Simulation summary

| compound | case | method | remark | bond dissociation energy D_0 [eV] |
|---|---|---|---|---|
| the gas-phase dissociation Pt(NH2)(acac) → Pt(acac) + NH2 | acac: acetylacetonato | ωB97M-V//ωB97X-D3(BJ) | not checked against measurements | 3.50 |